{"compound": "InNbP2Br2", "system": "sheet", "method": "PBE", "a-axis length [angstrom]": 3.723, "unit-cell edge length b [angstrom]": 6.894, "mean nearest-neighbour distance [angstrom]": 2.545, "thickness between the outermost atoms [angstrom]": 3.164, "average distance d_avg from Nb to the 3 nearest atoms [angstrom]": 2.402}
{"compound": "GeSi5P2N6", "space_group": "Pm", "method": "PBE", "volume [A^3/atom]": 13.5}
{"compound": "η-AuSn4", "space_group": "Ccce", "system": "(001)-oriented surface, slab thickness = 13.3 Å", "method": "PBE", "surface energy [J/m2]": 0.44}
{"compound": "tetragonal germanium(IV) oxide", "system": "(001)-oriented surface, slab thickness = 7.3 Å", "method": "PBE", "ionization potential [eV]": 7.03}
{"compound": "NbVCO", "space_group": "R3m", "method": "MACE-MPA-0 (machine-learned potential)", "remark": "doubtful: it relaxed to a cell whose proportions differ from the given one's by over 8%; without LO-TO splitting", "highest optical phonon frequency at Γ [1/cm]": 448}
{"compound": "CuZnS2", "space_group": "P-4m2", "system": "neutral Zn-on-Cu antisite, 32-atom cell", "method": "r2SCAN", "electronic DOS in a window of about ±0.4 eV centered on the Fermi energy [states/eV per atom]": 0.519}
{"compound": "AgPd3Zn4", "space_group": "R-3m", "method": "PBE", "electronic DOS in a window of about ±0.4 eV centered on the Fermi energy [states/eV per atom]": 0.337}
{"compound": "Ba2SrZr3O9", "space_group": "P4/mmm", "system": "point defect La_Ba, 1-in-4 replacement", "method": "PBEsol", "remark": "doubtful", "substitution energy [eV]": 1.02}
{"compound": "AuPt", "space_group": "P4/mmm", "system": "(110)-oriented surface, slab thickness = 9.9 Å", "method": "PBE", "work function [eV]": 5.63}
{"compound": "TaGeC2", "space_group": "P6_3mc", "system": "(10-10)-oriented surface, slab thickness = 5.6 Å", "method": "LDA", "electronic DOS in a window of about ±0.2 eV centered on the Fermi energy [states/eV per atom]": 0.247}
{"compound": "Ge2Si", "space_group": "P2_1/m", "system": "point defect P_Si, 1-in-8 replacement", "method": "PBE", "computed energy gap between occupied and unoccupied states [eV]": 0.000}
{"compound": "Cs2NaTaS4", "space_group": "Fddd", "method": "PBEsol", "CBM effective mass [m0]": 1.42}
{"compound": "AlBN2", "space_group": "Cm", "method": "PBE", "remark": "doubtful: it includes the strain energy of another functional's geometry", "E_f [eV/atom]": -1.00}
{"compound": "monoclinic hafnium(IV) oxide", "space_group": "P2_1/c", "system": "(001)-oriented surface, slab thickness = 5.3 Å", "method": "SevenNet-l3i5 (machine-learned potential)", "surface energy [J/m2]": 1.10}
{"compound": "ordered ZnS0.5Se0.5", "space_group": "R3m", "system": "neutral point defect Zn_i, 28-atom supercell", "method": "HSE06@PBE", "computed widest band gap in the vicinity of the Fermi level [eV]": 1.337, "computed energy gap between occupied and unoccupied states [eV]": 1.105}
{"compound": "MgTaN2", "space_group": "P4/mmm", "system": "(110)-oriented surface, slab thickness = 10.9 Å", "method": "r2SCAN", "mean nearest-neighbour distance [angstrom]": 2.112, "film thickness (nucleus to nucleus) [angstrom]": 8.855, "shortest interatomic distance [angstrom]": 2.043}